Simulation summary

| formula | symmetry | case | theory | remark | result |
|---|---|---|---|---|---|
| chlorinated m-HfO2(-111), Cl areal density 9.2 × 10¹⁴ cm⁻² | - | ligand transfer Cl* + Htfac → tfac* + HCl (tfac = trifluoroacetylacetonate), which hands tfac to a top Hf atom (originally bonded to 4 O and 3 Cl), surface area of 1.31 nm² per cell | transition-state theory on HSE06-D3(BJ)//r²SCAN+rVV10 | r2SCAN+rVV10 missed its lab check on barriers; a higher saddle may lie on the way; a lower path may exist; includes the strain of a crowded layer | log10 of the rate in s⁻¹ at which a free site reacts over the barrier with the gas at 1 Torr, 150 °C -10.8; log10 of the rate in s⁻¹ at which a free site reacts over the barrier with the gas at 1 Torr, 250 °C -8.8; log10 of the rate in s⁻¹ at which a free site reacts over the barrier with the gas at 1 Torr, 350 °C -7.4; log10 k (k in s⁻¹) at 150 °C, starting from the adsorbed state -4.5; log10 k (k in s⁻¹) at 250 °C, starting from the adsorbed state -1.4; log10 k (k in s⁻¹) at 350 °C, starting from the adsorbed state 0.8 |
| amorphous InZnO_x (In/Zn = 5/1) | - | In atom (bonded to 6 O; to 5 O without the defect; 3.71 Å from the defect) at an O vacancy with one H 3.4 Å away (charge -1; as H on metal; the missing O was bonded to 3 In and 1 Zn; the metals nearest to the vacant site are In at 1.7 Å, In at 2.0 Å, In at 2.4 Å, In at 2.5 Å and Zn at 3.7 Å) | DFT-r2SCAN | such values missed their lab check, which had only other elements; a learned potential made the glass; the structure isn't a minimum in HSE06; it may ionize in a larger cell; metals trap two of the electrons, and in HSE06 such forms are almost never as stable as charge +1 | ¹¹⁵In C_Q -333 MHz; electric-field-gradient (EFG) asymmetry η 0.32 |
| Co(NH2OH)3(H2O)3²⁺ (aq) | - | octahedral, quartet, ligand bound by 1 O on N and 2 amine N, protonated at O on N ×2 and amine N; ligand, in any protonation state: hydroxylamine | B3LYP-D4/C-PCM with no outer waters | - | highest harmonic frequency 3827 cm-1 |
| SiO2 on Si(001) (model 3) | - | Si atom (bonded to 4 Si at 2.31 to 2.36 Å; 2.4 Å from the defect's centre; 4.8 Å into the Si from the interface) at a Si vacancy (charge +1; spin moment 1 μB; 3.4 Å into the Si from the interface) in a stack | PBEsol ΔSCF on HSE06 geometries | atoms' shifts narrowly missed their lab check; one small model of the interface; atoms move off their sites; the defect has rebonded away from its first site; the frozen core made Si's shifts 12% too large in test molecules | Si 2p initial-state shift referenced to the same atom without the defect 0.21 eV; contribution of final-state screening to the silicon 2p XPS shift compared with the same atom without the defect -0.04 eV |
| orthorhombic Si2CN4 (silicon carbodiimide nitride) | Aea2, no. 41 | Sn atom occupying a C lattice site (Sn(C)), μi = μi(pure element) for every species | r²SCAN with HSE06 band edges | not converged with the cell's size; not checked against measurements | defect formation energy E^f for a mid-gap Fermi level 4.19 eV; most stable charge state with the Fermi level at midgap -1 e |
| gas-phase dissociative electron attachment e⁻ + Mg(EtCp)F → MgF + EtCp⁻ | - | - | B2GP-PLYP-D3(BJ)//ωB97X-D3(BJ) | not checked against measurements | thermochemical threshold Eth(0 K) 1.73 eV |
| low-cristobalite SiO2(101) with 4.9 single silanol groups per square nanometre | - | reaction O-H* + VCl4 → O-VCl3* + HCl (first ligand exchange), A = 1.63 nm² per surface cell | r²SCAN+rVV10 | not checked against measurements | precursor-state adsorption energy before reaction (negative = bound) -0.65 eV; reaction energy from separated reactants to separated products -0.01 eV; reaction energy ΔE, separated reactants → separated products, at the most favorable site found -0.23 eV; reaction energy ΔE, separated reactants → adsorbed products (before desorption) -0.34 eV; energy cost of desorbing the gaseous product from the surface 0.33 eV |
| amorphous oxide with a metal composition of In:Ga:Zn = 2:3:1 | - | O atom (bonded to 1 In and 2 Ga; 2.71 Å from the defect) at interstitial H (charge +1; as a hydroxyl; nearest metals Ga at 2.5 Å, In at 2.6 Å, Ga at 2.7 Å, In at 2.9 Å and Ga at 2.9 Å) | HSE06 on r²SCAN geometries | such values missed their lab check; a learned potential made the glass | ¹⁷O quadrupole coupling constant (C_Q) 5.45 MHz |
| N diffusion along the coincidence interface of Ru(0001) with Ti(0001) | - | domain matching at 16:13 surface unit cells, 13.9° twist, Ti carrying strains of 2.2% and 2.2% | DFT-PBEsol | the same calculation in r2SCAN missed its lab check; an idealized interface; the defect probably lies lower away from the interface | solute segregation energy from the preferred site in bulk ruthenium (negative for binding) -3.71 eV |
| (111) face of bare gold | - | ordered monolayer of the carboxylic acid C7HF5O2 (R-COOH → RCOO* + ½ H2, R = pentafluorophenyl), 2-molecule cell, 3.92 molecules/nm² | rev-vdW-DF2 | this kind of calculation missed its lab check; without the herringbone reconstruction | height of the monolayer's topmost atom above that of the uncoated surface, excluding hydrogen atoms 8.2 angstrom |
| adsorbate-free amorphous Al2O3 | - | etch step (*Br)(*O)(*OH)2AlBr2 → the surface without it + AlBr3(g) (AlBr3 leaving; once the site has reacted with 3 HBr), at the Al that starts bonded to O at 1.86, O at 1.92, O at 1.96, Br at 2.42, Br at 2.60 and Br at 2.65 Å, whose 1.92 Å bond breaks, whose 1.86 Å bond breaks, whose 1.96 Å bond breaks, 1.11 nm² cell | r²SCAN+rVV10 | one patch of a glass that a learned potential made; the saddle covers only part of the step; the saddle may be that of another motion | transition-state shift in the cell's outward dipole moment, referenced to the surface before the step 0.37 e Å |
| amorphous In-Ga-Zn oxide (In:Ga:Zn = 1:3:2) | - | O atom (neighbours Zn at 1.99 Å (which has 4 O), Zn at 2.03 Å (4 O), Zn at 2.05 Å (4 O), In at 2.11 Å (5 O)), defect-free, quenched sample 5, 1 eV broadening, energy scale calibrated to ZnO's measured peak | r²SCAN with half a core hole | not checked against measurements; a learned potential made the glass | O K-edge XANES peak height (absolute cross section, peak 1 of 3) 0.86 Mb; O K-edge XAS peak cross-section (peak 2 of 3) 1.09 Mb; oxygen K-edge X-ray absorption cross section at peak 3 of 3 0.51 Mb |
| clean (111) surface of palladium | - | O atom (bonded to Mo, and to Pd of the surface) of intact adsorbed MoO2Cl2, adsorbed at a surface density of 0.95 × 10¹⁴ per cm² | RPBE ΔSCF on r²SCAN+rVV10 geometries | not checked against measurements; at best metastable, as a reacted form is lower | BE(O 1s) + Φ(adsorbate-free surface) − BE(O 1s, O bonded to Mo in MoO2Cl2 gas) -3.34 eV |
| MoC | P-6m2 | Si migration by the vacancy mechanism, on C's site, paired with a vacancy of C | PBEsol on r²SCAN geometries | the same calculation in r2SCAN missed its lab check | activation energy of diffusion at a fixed vacancy concentration 2.20 eV |
| polar orthorhombic (Pca21) ZrO2 with La on 6.25% of the cation sites and Cl on 3.12% of the anion sites | - | stress-free, one quasi-random Zr30La2O62Cl2 cell | r²SCAN+rVV10 | - | mass density 6.013 g cm⁻³; effective polar phonon frequency 287 cm-1 |
| gas-phase dissociative ionization e⁻ + VCl3(OSiMe3) → VCl3 + OSiMe3⁺ (rearranged) + 2 e⁻ | - | - | ωB97M-V//ωB97X-D3(BJ) | not checked against measurements | thermochemical threshold Eth(0 K) 9.80 eV |